DFT results

Q: What does LAK on r2SCAN geometries give for an O atom (bonded to 3 Ga; 2.61 Å from the defect) (the lower in coupling of 2 such) at an O vacancy holding two H (charge +2; as one H on metal and a hydroxyl; the missing O was bonded to 3 Ga; nearest metals Ga at 1.9 Å, Ga at 2.0 Å, Ga at 2.1 Å, Zn at 3.0 Å and Ga at 3.1 Å) in amorphous ternary oxide containing gallium and zinc in a mole ratio of 5 to 1 (remark: such values missed their lab check; a learned potential made the glass)?
A: The quadrupole coupling C_Q of ¹⁷O is 4.57 MHz.

Q: What does HSE06 on r2SCAN geometries give for an O atom (bonded to 1 In and 2 Ga; 1.64 Å from the defect) at interstitial H (charge +1; as a hydroxyl; nearest metals Ga at 2.2 Å, Ga at 2.4 Å, Ga at 2.5 Å, In at 2.9 Å and Ga at 3.3 Å) in amorphous ternary oxide containing indium and gallium in a mole ratio of 1 to 2 (remark: such values missed their lab check; a learned potential made the glass; the sign means little, as η is near 1)?
A: The quadrupole coupling C_Q of ¹⁷O is 3.76 MHz.

Task: estimate the LAK on r2SCAN geometries result for an O atom (bonded to 3 Ga; 3.69 Å from the defect) at an O vacancy holding one H (charge +1; as H on metal; the missing O was bonded to 3 Ga; nearest metals Ga at 1.9 Å, Ga at 1.9 Å, Ga at 2.2 Å, Ga at 3.2 Å and Ga at 3.4 Å) in amorphous Ga2O3 (a-Ga2O3) (remark: such values missed their lab check; a learned potential made the glass).
Answer: quadrupole coupling C_Q of ¹⁷O 6.39 MHz

Q: What does HSE06 on r2SCAN geometries give for an O atom (bonded to 1 Ga and 2 Zn; 3.53 Å from the defect) at an O vacancy holding two H (charge +2; as one H on metal and a hydroxyl; the missing O was bonded to 2 Ga and 2 Zn; nearest metals Ga at 1.7 Å, Ga at 2.3 Å, Zn at 2.4 Å, Zn at 2.5 Å and Ga at 3.5 Å) in amorphous ternary oxide containing gallium and zinc in a mole ratio of 2 to 1 (remark: such values missed their lab check; a learned potential made the glass)?
A: The quadrupole coupling C_Q of ¹⁷O is 4.51 MHz.